Computed values

According to HSE06+D3, K2GeF6 [P-3m1] has a theoretical E$_{g}$ of 8.84 eV.

At the DFT (r2SCAN) level, Li6Si2O7 [P-421m] shows a theoretical E$_{g}$ of 5.59 eV.

According to hybrid DFT (HSE06), Rb2 S3 Zr1 [Cmcm] has a theoretical E$_{g}$ of 2.62 eV.

At the hybrid DFT (HSE06) level, Cu3 S2 Te2 V1 [Cmm2] shows a theoretical E$_{g}$ of 1.28 eV.

At the DD-r2SCANH with spin-orbit coupling level, Al1 Cl4 In1 [I4$_{1}$/a] shows a theoretical E$_{g}$ of 6.50 eV.

According to r2SCAN+rVV10, K4 P2 Zn1 [R$\bar{3}$m] has a theoretical E$_{g}$ of 1.31 eV.

According to r2SCAN+rVV10, F2 I4 W1 [C2/m] has a theoretical E$_{g}$ of 0.06 eV.

According to hybrid DFT (HSE06), Ba2 O3 [P4mm] has a theoretical E$_{g}$ of 3.47 eV.

At the DFT (r2SCAN) level, Pd1 Rh1 Th4 [I422] shows a theoretical E$_{g}$ of 0.00 eV.

According to hybrid DFT (HSE06), cubic cesium trichlorogermanate has a theoretical E$_{g}$ of 1.26 eV.

At the DD-RSH-CAM with spin-orbit coupling level, germanium(II) telluride [P6$_{3}$mc] shows a theoretical E$_{g}$ of 1.23 eV. As measured, GeTe (R3m) has an optical gap of 0.5 eV.

According to DFT (r2SCAN), calcium dibromide [Pnma] has a theoretical E$_{g}$ of 4.85 eV.

At the hybrid DFT (HSE06) level, sodium chlorate [R3m] shows a theoretical E$_{g}$ of 6.54 eV.

According to hybrid DFT (HSE06), Ca2 O6 Sr1 [C2] has a theoretical E$_{g}$ of 5.24 eV.

At the hybrid DFT (HSE06) level, rhombohedral barium carbodiimide shows a theoretical E$_{g}$ of 3.28 eV.

According to DFT (r2SCAN), Cu2 Ga2 Te5 Zn1 [C2] has a theoretical E$_{g}$ of 0.78 eV.